DFT results

Crystal; Symmetry; Functional; Result
Al3InP2As2; Pmm2; DFT-HSE06; calculated band gap 2.01 eV
Ba2ZrTiSe6; Fm-3m; TM; mean atomic volume 26.9 A^3/atom